crystal & case & theory & remark & TS energy relative to separated reactants [eV] & surface reaction barrier starting from the adsorbed state [eV] & reaction energy to the adsorbed products, relative to the separated reactants [eV] & reaction energy from the separated reactants to the separated products [eV] \\
\hline
a-SiO2 (4.1 OH/nm²) & reaction O-H* + MoO2Cl2 → O-MoO2Cl* + HCl at a full inhibitor layer of hexamethyldisilazane (bound by SiMe3(NHSiMe3) + H* → SiC3H9* + SiC3H11N; 2.8 per nm²), 1.45 nm² periodic slab model & r2SCAN+rVV10 & not checked against measurements; one patch of a glass that a learned potential made; the slab has a lower form & 0.72 & 1.14 & 0.10 & 0.28 \\